Calculated properties

Calculations on CaCuScSe3 (space group Cmcm) with r²SCAN yield a m_h* along a of 0.53 mₑ, a hole effective mass along c of 0.66 mₑ and a m*_h,b of 2.0 mₑ. Calculations on H2BOF3 (space group P2_1/c) with r2SCAN+rVV10 yield a m*_h,b of 8.7 mₑ and a hole effective mass along c of 14 mₑ. With r²SCAN, we obtain for Ca2Sb2O6(O2) (space group P-1) a hole effective mass along c of 4.0 mₑ and a hole effective mass at 6 degrees from the direction perpendicular to the bc plane of 50 mₑ. With r2SCAN+U, we obtain for FePdTeO6 (space group P4_2nm) a basal-plane hole effective mass of 2.5 mₑ and a hole effective mass along c of 4.1 mₑ. Calculations on KH3Cl4 (space group R-3c) with r²SCAN yield a basal-plane hole effective mass of 14 mₑ and a hole effective mass along c of 9.3 mₑ. Calculations on Hf(SeO4)2 (space group P-3m1) with r2SCAN+rVV10 yield a basal-plane hole effective mass of 5.4 mₑ and a hole effective mass along c of 6.3 mₑ. With r²SCAN, we obtain for K3AcSb2O6 (space group P-3m1) a basal-plane hole effective mass of 2.1 mₑ and a hole effective mass along c of 1.8 mₑ. Calculations on Rb2La2CeS6 (space group C2/m) with r2SCAN+rVV10 yield a m*_h,b of 1.5 mₑ, an effective hole mass along a direction 4° from the a axis of 1.7 mₑ and a hole eff. mass (4° from ab-plane normal) of 6.4 mₑ. Calculations on LaAgSnTe3 (space group P21/m) with r2SCAN+rVV10 yield a m*_h,b of 0.20 mₑ, an effective hole mass along a direction 10° from the a axis of 0.34 mₑ and a hole eff. mass (10° from ab-plane normal) of 1.7 mₑ. With r²SCAN, we obtain for TlHSO4 (space group P2_1/m) an effective hole mass along a direction 2° from the a axis of 2.1 mₑ, a m*_h,b of 2.1 mₑ and a hole eff. mass (2° from ab-plane normal) of 3.4 mₑ. With r2SCAN+rVV10, we obtain for CsSnI2Cl (space group Cm) a m*_h,b of 0.049 mₑ, a m_h* along a of 0.053 mₑ and a hole effective mass along c of 0.20 mₑ. Calculations on C12H26Cl2N2O4Pd (space group P-1) with r2SCAN+rVV10 yield an effective mass of holes at 12° to the ac-plane normal of 22 mₑ and a hole effective mass m_h* at 18° to the [10−1] axis of 41 mₑ. Calculations on BaAs2S4 (space group P1) with r2SCAN+rVV10 yield an effective mass of holes at 9° to the ac-plane normal of 0.68 mₑ, a hole effective mass m_h* at 11° to the [101] axis of 1.1 mₑ and a hole effective mass m_h* at 9° to the [10−1] axis of 6.8 mₑ. With r²SCAN, we obtain for Na2MgCl4 (space group Pbam) a m*_h,b of 2.2 mₑ, a m_h* along a of 3.8 mₑ and a hole effective mass along c of 4.9 mₑ. With r2SCAN+rVV10, we obtain for CsK2IrO2 (space group Pnnm) a m*_h,b of 17 mₑ. Calculations on Ag4InF7 (space group P-1) with r²SCAN yield an effective hole mass along a direction 7° from the a axis of 2.9 mₑ and an effective mass of holes at 7° to the ac-plane normal of 11 mₑ.